DFT results

Gd₂NpO₆ [Immm] by r2SCAN+U → formation energy -3.47 eV/atom
BaSnGe [P3m1] by DFT (r2SCAN) → formation energy -0.65 eV/atom